DFT results

1. beta-gallium sesquioxide in #12, F–vacancy defect pair (F_O–V_Ga), ground-state structure at each charge state q: r²SCAN (remark: not checked against measurements) relaxation volume ΔV_rel of the -1 charge state, Fermi energy at the valence band edge -3.7 Å3, relaxation volume in charge state -1 with the Fermi level at the conduction band minimum -10.9 Å3
2. a-InZnO (In:Zn = 1:3), O atom (neighbours Zn at 1.94 Å (which has 4 O), Zn at 2.05 Å (5 O), In at 2.09 Å (5 O), In at 2.24 Å (5 O); 2.53 Å from the defect) at interstitial H (charge -1; as H on metal; nearest metals Zn at 1.6 Å, Zn at 1.8 Å, In at 2.2 Å, Zn at 2.6 Å and Zn at 3.4 Å): r²SCAN (remark: such values missed their lab check; a learned potential made the glass; usually not the lowest form at this charge; includes a lasting rearrangement of the glass) ¹⁷O quadrupole coupling C_Q (eQV_zz/h) -2.32 MHz, asymmetry parameter η of the electric field gradient tensor 0.33
3. 180° polarization domain wall on (10-10) in wurtzite-structure Al0.833Ga0.167N, IDB* zigzag wall, one random alloy configuration, 216-site supercell: r²SCAN+rVV10 (remark: not checked against measurements) domain-wall energy 274 mJ/m², average domain wall migration barrier per unit area for a one-step advance of a flat wall 563 mJ/m²
4. β-Si3N4 in P63/m, C on N's site next to P on Si's site, charge -1, spin 1/2, on the N site with 3 Si at a mean 1.74 Å, about Cs symmetry, nucleus: Si with 4 N at 1.74 to 1.77 Å, 3.02 Å from the atom with the most spin: PBEsol on HSE06 geometries (remark: this charge is never the stable one) net unpaired spin inside the atomic Voronoi polyhedron 0.009 electrons
5. Mo(110) (clean surface), reaction [C2H5O]* + Mo(cht)(CO)3 → [C2H5O]Mo(cht)(CO)2* + CO (Mo(cht)(CO)3 = tricarbonyl(cycloheptatriene)molybdenum) at a full inhibitor layer of ethanol (bound by EtOH → C2H5O* + ½ H2; 5.9 per nm²), less one molecule per cell,, simulation cell cross-section 1.54 nm²: rev-vdW-DF2//r²SCAN+rVV10 (remark: not checked against measurements; from a constrained structure, not a true saddle; the reference layer relaxed to a lower form; the top may be a constrained point on the way into the layer) transition-state energy relative to the separated reactants 1.11 eV
6. Co/Si-terminated CoSi(100): SiH2OC(CH3)(CHC(CH3)(O))* -> acac* + SiH2*, acac: acetylacetonate: harmonic transition-state theory on RPBE//rev-vdW-DF2 (remark: further bonds break past the saddle) 200 °C forward rate constant, log10(k/s⁻¹) 0.9, 300 °C forward rate constant, log10(k/s⁻¹) 3.0, 400 °C forward rate constant, log10(k/s⁻¹) 4.5, log10(k_rev/s⁻¹) at 300 °C, per site at unit coverages 6.4
7. fluorinated monoclinic HfO2(-111) surface at a F coverage of 18.3 nm⁻², reaction HfCl4* → Hf vacancy + HfCl4(g) at a top Hf atom (originally bonded to already come out onto the surface, 6.3 Å from its site, and has 6 F), rebuilt surface structure, A_cell = 1.31 nm²: HSE06-D3(BJ)//r²SCAN+rVV10 (remark: not checked against measurements; a state may be metastable; includes a rearrangement of the surface; the surface has many rebuilt forms, and lower ones may exist; the surface is metastable, as it has a lower form) etch product desorption energy 2.35 eV
8. clean tungsten (110) surface, reaction WCl4* → WCl3* + Cl* (further dissociation; following WCl5 → WCl4* + Cl*; the grafted W is bonded to four W of the surface), periodic surface cell, 1.13 nm²: RPBE//r²SCAN+rVV10 (remark: not checked against measurements) energy barrier 0.01 eV